AgCu5 (100) surface (Cmmm), 10.9 Å film; r²SCAN+SOC; work function 4.50 eV
LaYAg2 (110) surface (Fm-3m), 5.2 Å film; DFT (LDA); work function 3.19 eV
LiZrSe2, (11-20)-oriented film, about 11 Å thick, with Te for the outermost Se; hybrid DFT (HSE06); work function 4.41 eV
Ca4IrPt (001) surface (C2/c), 5.2 Å film; DFT (PBEsol); work function 2.47 eV
ordered InP0.25As0.75 (10-10) surface (R-3m), 3.4 Å film; DFT (r2SCAN); work function 4.54 eV
Au4Ag5In, (100)-oriented film, about 7 Å thick (on the ordered crystal's own axes), with Li for the outermost Ag; TM; work function 3.62 eV
NbP2 (110) surface (C2/m), 6.0 Å film; DFT (LDA); work function 5.20 eV
CaInN, (100)-oriented film, about 11 Å thick (on the ordered crystal's own axes), with Tl for the outermost In; SCAN+rVV10; work function 3.36 eV
Ti6PtTe2 (10-10) surface (P-62m), 12.5 Å film; DFT (PBEsol); work function 3.81 eV
Co3CuAl4 (P2/m), (110) surface, 4.6 Å film; PBEsol+SOC; work function 4.56 eV
TiNb, (110) film, about 10 Å thick, with Al for the outermost Nb; HSE12s; work function 4.18 eV
Co2PtNi2Al5 (110) surface (P4/mmm), 4.0 Å film; DFT (r2SCAN); work function 4.85 eV